Computed values

Q: What does r²SCAN-D4//PBE0-D3(BJ) give for the gas-phase reaction InH2Me → InH2 + Me (remark: not checked against measurements)?
A: The bond dissociation enthalpy, ΔH_298 is 244.0 kJ mol⁻¹.

Task: estimate the rev-vdW-DF2 result for the reaction Mo(PF3)6(g) + 6 H2(g) → Mo(s) + 4 PF3(g) + 2 PH3(g) + 6 HF(g) (remark: this method missed its lab check, putting depositions too far uphill).
Answer: ΔE_elec of reaction 5.86 eV, reaction Gibbs energy at 200 °C with all gaseous species at partial pressures of 1 bar 1.46 eV, reaction Gibbs energy at 300 °C with all gaseous species at partial pressures of 1 bar 0.53 eV and reaction Gibbs energy at 400 °C with all gaseous species at partial pressures of 1 bar -0.38 eV

Task: estimate the LAK on r²SCAN geometries result for an In atom (neighbours O at 2.05, 2.06, 2.06 and 2.07 Å; H at 1.98 Å; nearest metal Zn at 2.98 Å; 1.98 Å from the defect) at interstitial H (charge 0; as H on metal; nearest metals Zn at 1.6 Å, In at 2.0 Å, Zn at 2.5 Å, Zn at 2.7 Å and Ga at 3.0 Å) in glassy InGaZnO4 (remark: a learned potential made the glass; the structure isn't a minimum in HSE06; this form is never the stable one in HSE06).
Answer: site-projected s spin magnetisation (PAW sphere) -0.007 electrons, p-orbital spin population in the atom's PAW sphere -0.005 electrons and atomic d spin population ρ_d within the PAW radius 0.019 electrons

Q: What does r²SCAN-D4/SMD//B3LYP-D4 give for the aqueous cleavage of the Si-O bond of Si-OH at a corner of the cage Si4O6, whose other corners bear H (a cluster model of SiO2) by HF (3 further explicit waters, etchant at 1 mol/L, associative path) (remark: this method missed its lab check)?
A: The G(INT3, adduct) − G(separated reactants) at 25 °C is 13.1 kJ mol⁻¹ and the free energy of the fourth transition state (Si–O bond breaking with hydrogen transfer) with respect to the isolated reactants at 25 °C is 27.6 kJ mol⁻¹.

Task: estimate the RPBE on r²SCAN geometries result for dissolved Ru in hexagonal NbN in P-6m2, no. 187 (chemical-potential range limited by precipitation of the pure elements or by vacancies forming spontaneously, without other compounds as competing phases) (remark: not checked against measurements).
Answer: Q_int (equilibrium, Nb-rich, from the most stable site) 7.92 eV and Q_int (equilibrium, N-rich, from the most stable site) 9.83 eV

Q: What does r²SCAN+rVV10 give for ethanol adsorbed on clean Cu(111) (supercell area of 0.88 nm²)?
A: The closest approach of the molecule's O to any surface Cu atom is 2.19 angstrom and the q_Bader of the adsorbed molecule is 0.00 e.

Task: estimate the RPBE-D3(0) on r²SCAN+rVV10 geometries result for one He atom on free-standing pristine graphene (remark: r2SCAN+rVV10 missed its lab check on the few such cases measured; partly strain, at r2SCAN+rVV10's lattice constant).
Answer: permeation TS energy (gas-phase reference) 10.64 eV and energy barrier E_b for crossing the membrane from the physisorption well 10.67 eV

Task: estimate the PBEsol on HSE06 geometries result for Si on Al's site in α-Al2O3 in R-3c (charge 0, spin 1/2, about C3 symmetry, nucleus: O with 1 Si at 1.73 Å and 3 Al at 1.88 to 2.10 Å, 1.73 Å from the atom with the most spin, mean of 3 alike) (remark: this charge is never the stable one; the sign means little, as η is near 1).
Answer: eQV_zz/h at the ¹⁷O nucleus -2.85 MHz

Task: estimate the scalar-relativistic r²SCAN result for the P + Sb system (two neutral atoms in free space) (lowest-energy state found, ratio of the interatomic potential to the unscreened nuclear repulsion) (remark: not checked against measurements).
Answer: Coulomb screening factor for atoms 0.25 Å apart 0.184, Coulomb screening factor for atoms 0.3 Å apart 0.148, Coulomb screening factor for atoms 0.35 Å apart 0.119, Coulomb screening factor for atoms 0.45 Å apart 0.0778, Coulomb screening factor for atoms 0.5 Å apart 0.0643 and Coulomb screening factor for atoms 0.6 Å apart 0.0457

Task: estimate the B2GP-PLYP-D3(BJ)//ωB97X-D3(BJ) result for gaseous Pd(OAc)⁺ (singlet, cation of: (acetato)palladium).
Answer: relative electronic energy of the triplet (singlet = 0) 0.54 eV

Task: estimate the transition-state theory on rev-vdW-DF2//r²SCAN+rVV10 result for the reaction Ru(tmm)(CO)3 → C7H5O3Ru* + H* (by C-H scission; Ru(tmm)(CO)3 = tricarbonyl(trimethylenemethane)ruthenium) at a full inhibitor layer of butanethiol (bound by BuSH → C4H9S* + ½ H2; 5.4 per nm²) on bare Pt(111) (1.67 nm² cell, gas at 10 Pa) (remark: not checked against measurements; a surface atom is drawn up, over an unknown barrier; from a constrained structure, not a true saddle; the final products' energy is unknown; with estimated vibrations).
Answer: base-10 logarithm of the per-site net rate in s⁻¹ at 150 °C, assuming no competing reactions -51.5, base-10 logarithm of the per-site net rate in s⁻¹ at 250 °C, assuming no competing reactions -42.0 and base-10 logarithm of the per-site net rate in s⁻¹ at 350 °C, assuming no competing reactions -35.5

Task: estimate the rev-vdW-DF2 result for the reaction HCOOH* → HCO* + OH* on Ru(0001) precovered with 1.9 (Cp) per nm² (A = 1.59 nm²) (remark: a reactant or product has no intact minimum).
Answer: d(C–O) at the transition state for the bond being cleaved 1.89 angstrom, absolute value of the transition-state imaginary frequency, frozen slab 279 cm-1, net Bader charge of the adsorbate at the transition state -0.82 e and zero-point energy correction to the forward activation energy -0.03 eV